Calculated properties

Calculations on SiGeO4 (space group C2221) with revPBE+D3(BJ) yield a calculated band gap of 4.33 eV.